Calculated properties

Q: What does rev-vdW-DF2 give for ZrOTe (Cmc21)?
A: The DOS near EF (about ±0.4 eV) is 0.289 states/eV per atom.

Task: estimate the HISS result for the (100) facet of gadolinium ditelluride (GdTe2) (P4/nmm) (4.4 Å slab).
Answer: ionisation energy 6.14 eV

Q: What does PBEsol give for the (100) surface of LaCoGeN (P4/nmm) (5.7 Å film)?
A: The electron work function is 3.29 eV.

Q: What does PBEsol give for Zr3TiVAg (I4/mmm) (remark: doubtful: the cell and its end members may not have kept one structure)?
A: The energy of mixing ΔE_mix (reference states: Zr3Ti2Ag and Zr3V2Ag, both in space group P4/mmm) is 15.96 meV per atom.

Q: What does PET-MAD-S 1.6+D3(BJ) (machine-learned potential) give for Hf4ZrS10 (C2/m)?
A: The average volume per atom is 22.4 Å3/atom.

Q: What does r2SCAN give for Pt at the Ga position (PtGa) in zinc-blende gallium antimonide (site fraction 1/16)?
A: The unit-cell edge length a is 6.119 angstrom, the average distance from the dopant site to its 4 nearest neighbors is 2.568 angstrom and the volumetric strain based on volume per atom is -0.524 %.

Task: estimate the r2SCAN result for Mo at the Ti position (MoTi) (site 2 of 2) in Zr4Ti3N7 (P-1) (site fraction 1/6).
Answer: DOS near EF (about ±0.4 eV) 0.361 states/eV per atom

Q: What does r2SCAN give for SrAg2GaSi (I4mm) (remark: without LO-TO splitting)?
A: The maximum zone-center phonon frequency (no LO-TO splitting) is 293 cm^-1.